DFT results

orthorhombic ScGe3 (space group Cmcm); the RPA on the rivals' mixture (on r²SCAN's orbitals); energy above the rivals' mixture by the RPA 69 meV per atom
orthorhombic tetrafluorophosphorane (PHF4) (space group Cmcm); the RPA on the rivals' mixture (on r²SCAN's orbitals); energy above the rivals' mixture by the RPA 27 meV per atom